First-principles data

rhombohedral YHfN2 (space group R-3m, no. 166) by r²SCAN => mass density 9.52 g/cm3, formation energy with respect to competing phases -17 meV/atom, atomisation energy per atom 6.99 eV per atom, total density of states (TDOS) at EF 0.21 per eV per atom